At the DFT (LDA) level, Li3InAs2Mo2O14 (space group P-1) (remark: doubtful: it includes the strain energy of another functional's geometry) shows a ΔE_f of -2.02 eV/atom. According to DFT-PBEsol, orthorhombic CsTiSSe (space group Pmm2) (remark: doubtful: it includes the strain energy of another functional's geometry) has a ΔE_f of -1.02 eV/atom. According to DFT-PBEsol, tetragonal GeTiO3 (space group P4mm) has a lowest optical phonon frequency at Γ (imaginary shown as negative) of -112.5 cm^-1, an ε_∞ (isotropic average) of 6.376, a n_∞ (orientational average) of 2.525 and a birefringence Δn (n_e − n_o) of -0.028. According to DFT-PBEsol, trigonal Ga5AlP6 (space group P3m1) has a mean atomic volume of 20.2 Å^3/atom.